r2SCAN+rVV10 run on Ta3NbCo8 (P-4m2), Zr dopant on a Ta site (next to 12 Co and 4 Ta), 1-in-6 replacement finished: substitution energy = -0.11 eV
DFT (LDA) run on pucherite (bismuth vanadium tetraoxide) finished: calculated min. direct gap = 2.643 eV